Computed values

Task: estimate the rev-vdW-DF2 result for an ordered monolayer of the carboxylic acid C19H38O2 (R-COOH → RCOO* + H*, R = octadecyl, H* on a surface anion) on pristine anatase TiO2(101) (2.58 molecules per square nanometre, with 1 in the computational cell).
Answer: number of gauche defects in the tails 0 per cell, avg. no. of bonds to substrate 2 per molecule and mean molecule–substrate oxygen–titanium bond distance 2.08 Å

Task: estimate the rev-vdW-DF2 result for an ordered monolayer of the silanetriol C11H26O4Si (O-H* + R-Si(OH)3 → O-Si(OH)2R* + H2O, R = 11-hydroxyundecyl) on hydroxylated α-Al2O3(0001), with 15.3 bridging OH per nm² (5.11 molecules per nm², 1 per cell) (remark: the silanes aren't cross-linked).
Answer: number of gauche defects in the tails 0 per cell, avg. no. of bonds to substrate 1 per molecule and distance from the adsorbed molecule's Si to the surface O it is bonded to 1.66 Å

Q: What does rev-vdW-DF2 give for an ordered monolayer of the phosphonic acid C4H11O3P (R-PO(OH)2 → RPO3* + H2, R = butyl) on bare W(110) (4.72 molecules per nm², 1 per cell)?
A: The number of gauche defects in the tails is 0 per cell, the avg. no. of bonds to substrate is 3 per molecule and the mean molecule–substrate oxygen–tungsten bond distance is 2.05 Å.

Task: estimate the rev-vdW-DF2 result for an ordered monolayer of the thiol C8H18S (R-SH → RS* + H*, R = octyl, H* on a surface anion) on clean (-111) surface of monoclinic HfO2 (2.29 molecules per square nanometre, with 1 in the computational cell).
Answer: number of gauche defects in the tails 0 per cell, avg. no. of bonds to substrate 2 per molecule and mean molecule–substrate sulfur–hafnium bond distance 2.74 Å

Task: estimate the rev-vdW-DF2 result for an ordered monolayer of the phosphonic acid C8H19O3P (R-PO(OH)2 → RPO3* + H2, R = octyl) on clean Co(0001) single-crystal surface (3.81 molecules per square nanometre, with 1 in the computational cell).
Answer: number of gauche defects in the tails 0 per cell, avg. no. of bonds to substrate 3 per molecule and mean molecule–substrate oxygen–cobalt bond distance 1.91 Å

Q: What does rev-vdW-DF2 give for an ordered monolayer of the sulfonic acid C18H38O3S (R-SO3H → RSO3* + ½ H2, R = octadecyl) on clean Cu(111) single-crystal surface (3.64 molecules per square nanometre, with 1 in the computational cell)?
A: The number of gauche defects in the tails is 0 per cell, the avg. no. of bonds to substrate is 2 per molecule and the mean molecule–substrate oxygen–copper bond distance is 2.01 Å.

Q: What does rev-vdW-DF2 give for an ordered monolayer of the alcohol C4H10O (R-OH → RO* + ½ H2, R = butyl) on clean Ru(0001) single-crystal surface (5.29 molecules per square nanometre, with 1 in the computational cell)?
A: The number of gauche defects in the tails is 0 per cell, the avg. no. of bonds to substrate is 3 per molecule and the mean molecule–substrate oxygen–ruthenium bond distance is 2.18 Å.